Simulation summary

gaseous WFCl2⁺, cation of: dichlorofluorotungsten by ωB97M-V//ωB97X-D3(BJ) (remark: a ground state's spin is unsure) => ground-state multiplicity 3
gaseous InMe(NiPr2)⁻, anion of: (diisopropylamido)(methyl)indium by ωB97M-V//ωB97X-D3(BJ) => ground-state multiplicity 1
gaseous S(OH)⁺, cation of: hydroxosulfur by ωB97M-V//ωB97X-D3(BJ) => ground-state multiplicity 3
gaseous RuCl3, name: ruthenium trichloride by ωB97M-V//ωB97X-D3(BJ) => ground-state multiplicity 4
gaseous [MoEt5]2 by ωB97M-V//PBE0-D3(BJ) (remark: a ground state's spin is unsure) => spin multiplicity of the ground state 3
gaseous TaCl3(NH2)⁻, anion of: amidotrichlorotantalum by ωB97M-V//ωB97X-D3(BJ) (remark: spin-contaminated) => ground-state multiplicity 1
gaseous Ni(OH)2⁻, anion of: dihydroxonickel by ωB97M-V//ωB97X-D3(BJ) => ground-state multiplicity 2
gaseous MnF by ωB97M-V//PBE0-D3(BJ) => spin multiplicity of the ground state 7
gaseous WF3Cl2⁺, cation of: dichlorotrifluorotungsten by ωB97M-V//ωB97X-D3(BJ) => ground-state multiplicity 1
gaseous IrO2⁺, cation of: iridium dioxide by ωB97M-V//ωB97X-D3(BJ) => ground-state multiplicity 1
gaseous RuF2(CO)⁺, cation of: carbonyldifluororuthenium by ωB97M-V//ωB97X-D3(BJ) => ground-state multiplicity 4
gaseous IrOCl2, name: dichlorooxoiridium by ωB97M-V//ωB97X-D3(BJ) => ground-state multiplicity 2
gaseous MoCpH(CO)2⁻, anion of: dicarbonyl(cyclopentadienyl)hydridomolybdenum by ωB97M-V//ωB97X-D3(BJ) => ground-state multiplicity 2
gaseous GaMe(OSiH3)⁻, anion of: methyl(siloxo)gallium by ωB97M-V//ωB97X-D3(BJ) => ground-state multiplicity 1
gaseous Sb(NMe2)⁻, anion of: (dimethylamido)antimony by ωB97M-V//ωB97X-D3(BJ) => ground-state multiplicity 2
gaseous Mo(Me-amd), name: (N,N'-dimethylacetamidinato)molybdenum by ωB97M-V//ωB97X-D3(BJ) => ground-state multiplicity 6
gaseous BBr by ωB97M-V//PBE0-D3(BJ) => spin multiplicity of the ground state 1
gaseous P(OH)⁺, cation of: hydroxophosphorus by ωB97M-V//ωB97X-D3(BJ) => ground-state multiplicity 2
gaseous Fe(iPr-amd)2, iPr-amd: N,N'-diisopropylacetamidinato by ωB97M-V//PBE0-D3(BJ) => spin multiplicity of the ground state 5
gaseous OsCl, name: osmium monochloride by ωB97M-V//ωB97X-D3(BJ) => ground-state multiplicity 4
gaseous TaCl3(OMe)⁻, anion of: trichloro(methoxo)tantalum by ωB97M-V//ωB97X-D3(BJ) (remark: spin-contaminated) => ground-state multiplicity 1
gaseous CoCp(CO)(PF3) by ωB97M-V//PBE0-D3(BJ) => spin multiplicity of the ground state 1
gaseous RuOI2⁻, anion of: diiodooxoruthenium by ωB97M-V//ωB97X-D3(BJ) => ground-state multiplicity 2
gaseous IrO4⁺, cation of: iridium tetroxide by ωB97M-V//ωB97X-D3(BJ) => ground-state multiplicity 1
gaseous MoF4Cl by ωB97M-V//PBE0-D3(BJ) => spin multiplicity of the ground state 2
gaseous IrO2(OH)⁻, anion of: hydroxodioxoiridium by ωB97M-V//ωB97X-D3(BJ) => ground-state multiplicity 2
gaseous TaMeCl⁺, cation of: chloro(methyl)tantalum by ωB97M-V//ωB97X-D3(BJ) => ground-state multiplicity 3
gaseous RuH(PF3)4⁻, anion of: hydridotetrakis(trifluorophosphine)ruthenium by ωB97M-V//ωB97X-D3(BJ) => ground-state multiplicity 1
gaseous Mo(OSiH2OSiH2OH)Cl4 by ωB97M-V//ωB97X-D3(BJ) => ground-state multiplicity 2
gaseous IrOF2⁻, anion of: difluorooxoiridium by ωB97M-V//ωB97X-D3(BJ) => ground-state multiplicity 3
gaseous IrHF3⁻, anion of: trifluorohydridoiridium by ωB97M-V//ωB97X-D3(BJ) => ground-state multiplicity 3
gaseous SiH3N(CH2)(CH3) by ωB97M-V//ωB97X-D3(BJ) => ground-state multiplicity 2